DFT results

r2SCAN + SOC gives ZnIr$_2$Se$_4$ [Fd$\bar{3}$m, no. 227] (remark: The undoped crystal's own electrons and holes change the coefficient by 10 μV/K or more up to 10¹⁸ per cm³ at 600 K and up to 10¹⁹ at 900 K, and the second set's often at heavier doping and lower temperature too. Those values, of which some even have their sign reversed, hang on the gap, and on giving electrons and holes the same relaxation time. r2SCAN usually makes a gap too narrow. HSE06 gives these bands a gap of 1.59 eV) a undoped Seebeck coefficient with scattering by density of states (600 K) of -740 μV/K and a undoped Seebeck coefficient with scattering by density of states (900 K) of -490 μV/K.